Formula	Space group	Functional	V/N [Å³/atom]
SrAl2TiO6	R32	r2SCAN	10.1
IrNi5Cu2Al8	Cmmm	PBEsol	12.3